Computed values

- zinc-blende GaP in F-43m, Ti-for-Ga substitution (Ti_Ga), charge 0, spin 1/2, about D2 symmetry, nucleus: P with 4 Ga at 2.36 Å, 5.95 Å from the atom with the most spin, mean of 4 alike: DD-PBE0 on HSE06 geometries (remark: the isotropic part lacks core polarization) isotropic ³¹P hyperfine coupling constant 3.62 MHz, dipolar ³¹P hyperfine coupling T (A∥ = A_iso + 2T) 0.34 MHz